Formula; Case; Functional; Remark; Result
amorphous SiO2 with 2.1 OSiMe3 and 2.1 OH per nm²; "O atom (in C4H13HfO4; bonded to C and Hf; one of 3 alike) of reacted Hf(OMe)4 (turned into C4H13HfO4 (with H from the slab, on O)), coverage 0.69 per nm²"; HSE06 ΔSCF on r²SCAN+rVV10 geometries; "not checked against measurements; one small patch, and a learned potential made the glass; the surface is metastable, as it has a lower form; other products may be lower"; EB(O 1s) − EB(O 1s of O bonded to C and Hf in Hf(OMe)4 gas) -1.22 eV
amorphous 1:4:1 indium-gallium-zinc oxide; O atom (neighbours Ga at 1.84 Å (which has 4 O), Zn at 1.88 Å (4 O), Ga at 1.93 Å (5 O)), quenched structure 4, no defects; HSE06 ΔSCF on r²SCAN geometries; "not checked against measurements; a learned potential made the glass"; O 1s core-level shift (CLS) from the mean O binding energy in the pristine film -0.16 eV
bixbyite indium oxide; O–Ti complex (Oᵢ–Ti_In), charge -1, on the In site with 6 O at 2.13 to 2.23 Å, atom: O with 1 Ti at 1.81 Å and 2 In at 2.14 to 2.22 Å, part of the defect; HSE06 ΔSCF on r²SCAN geometries; such values missed their lab check; O 1s core-level shift relative to the perfect crystal -1.15 eV
indium gallium oxide (amorphous, 1 In per 1 Ga); "O atom (of a hydroxyl; neighbours In at 2.18 Å (which has 4 O), In at 2.24 Å (6 O), Ga at 2.24 Å (5 O); H at 0.976 Å; 0.98 Å from the defect) at interstitial H (charge -1; as a hydroxyl; nearest metals In at 2.4 Å, Ga at 2.6 Å, In at 2.8 Å, Ga at 3.1 Å and Ga at 3.3 Å)"; LAK ΔSCF on r²SCAN geometries; "a learned potential made the glass; metals trap two of the electrons, and in HSE06 such forms are almost never as stable as charge +1; without the cell's charged background, about 0.2 eV higher per unit of positive charge"; O 1s core-level shift (CLS) from the mean O binding energy in the pristine film 1.44 eV